Calculated properties

thermal ALD of Cu on Cu(111) from Cu(hfac)2, then O2, then NH3, doses: 10 Pa for 2 s then 100 Pa for 10 s then 100 Pa for 10 s, with 5 s purges, hfac: hexafluoroacetylacetonate by a mean-field microkinetic model on rev-vdW-DF2 (worse than guessing on published processes) (remark: this model missed its lab check; the precursor already loosens a ligand as it lands; the model has no sink for the precursor's carbon, so any that stays limits growth; saturation is unsure, as dense layers rebuild the surface; no growth of Cu, with solid C favoured; that may be false, as this functional puts deposition too far uphill) => net Cu growth per cycle (100 °C) 0.00 atoms/nm²